When In_Si (site 3 of 15) in monoclinic ordered Ge₀.₀₆₂₅Si₀.₉₃₇₅ (Cm, No. 8) (sublattice concentration 1/45) is calculated with GGA-PBEsol (remark: doubtful), the ΔE_sub is 0.92 eV.